Crystal	Symmetry	Theory	Remark	Excess enthalpy over a mechanical mixture of I4/mmm Ni2CuAl4 and I4/mmm Ni2RhAl4 [meV per atom]
Ni4CuRhAl8	Cmmm	BEEF-vdW	doubtful: it includes the strain energy of another functional's geometry	13.26